First-principles data

crystal; symmetry; case; functional; computed bandgap energy [eV]
NaLiS2; P3m1, No. 156; (0001) in-plane biaxial strain of +1.5%; HSE06@PBE; 2.32
LiBaGaF6; P-31c, No. 163; +1% strain applied along the [0001] axis; HSE06@PBE; 8.33